- Br2 Fr2 K2 O1 (I4/mmm): optPBE-vdW calculated band gap 0.9 eV
- Cd1 S2 Sn1 (P-3m1), at the lattice parameters of SnHgS2: HSE calculated band gap 0.0 eV